- amorphous In-Zn oxide (In:Zn = 1:5), Zn atom (bonded to 4 O; 3.56 Å from the defect) at an O vacancy (charge +2; the missing O was bonded to 2 In and 2 Zn; nearest metals Zn at 2.0 Å, In at 2.4 Å, Zn at 2.6 Å, In at 2.9 Å and Zn at 3.3 Å): LAK on r2SCAN geometries (remark: such values missed their lab check; a learned potential made the glass) zinc-67 quadrupolar coupling C_Q 10.6 MHz
- gallium zinc oxide (amorphous, 1 Ga per 2 Zn), Zn atom (bonded to 4 O; 3.82 Å from the defect) at an O vacancy holding two H (charge +2; as one H on metal and a hydroxyl; the missing O was bonded to 1 Ga and 3 Zn; nearest metals Zn at 1.7 Å, Zn at 2.0 Å, Zn at 2.9 Å, Ga at 3.0 Å and Zn at 3.1 Å): LAK on r2SCAN geometries (remark: such values missed their lab check; a learned potential made the glass; includes a lasting rearrangement of the glass) zinc-67 quadrupolar coupling C_Q 11.8 MHz
- indium zinc oxide (amorphous, 1 In per 2 Zn), Zn atom (bonded to 4 O; 2.52 Å from the defect) at an O vacancy (charge +2; the missing O was bonded to 2 In and 2 Zn; nearest metals In at 2.4 Å, Zn at 2.5 Å, Zn at 2.7 Å, In at 2.8 Å and Zn at 2.9 Å): HSE06 on r2SCAN geometries (remark: such values missed their lab check; a learned potential made the glass; includes a lasting rearrangement of the glass; the sign means little, as η is near 1) zinc-67 quadrupolar coupling C_Q -28.7 MHz
- gallium zinc oxide (amorphous, 1 Ga per 5 Zn), Zn atom (bonded to 4 O; 3.04 Å from the defect) at interstitial H (charge -1; as a hydroxyl; nearest metals Zn at 2.3 Å, Zn at 2.5 Å, Zn at 2.8 Å, Zn at 3.0 Å and Zn at 3.4 Å): HSE06 on r2SCAN geometries (remark: such values missed their lab check; a learned potential made the glass; metals trap two of the electrons, and in HSE06 such forms are almost never as stable as charge +1; includes a lasting rearrangement of the glass) zinc-67 quadrupolar coupling C_Q 21.7 MHz
- amorphous InGaZnO_x (In/Ga/Zn molar ratio 1/3/6), Zn atom (bonded to 3 O and 1 H; to 4 O without the defect; 1.68 Å from the defect) at an O vacancy holding one H (charge +1; as H on metal; the missing O was bonded to 1 In, 1 Ga and 2 Zn; nearest metals Zn at 1.9 Å, Zn at 2.0 Å, Ga at 2.4 Å, In at 2.4 Å and Zn at 2.9 Å): HSE06 on r2SCAN geometries (remark: such values missed their lab check; a learned potential made the glass) zinc-67 quadrupolar coupling C_Q -17.7 MHz
- amorphous InGaZnO_x (In/Ga/Zn molar ratio 2/1/3), Zn atom (bonded to 4 O; 3.09 Å from the defect) at two interstitial H from a split H2 (charge 0; as one H on metal and a hydroxyl; the metals nearest to either H are Zn at 1.7 Å, Zn at 1.8 Å, Zn at 2.2 Å, In at 2.6 Å and In at 2.8 Å): LAK on r2SCAN geometries (remark: such values missed their lab check; a learned potential made the glass) zinc-67 quadrupolar coupling C_Q -19.8 MHz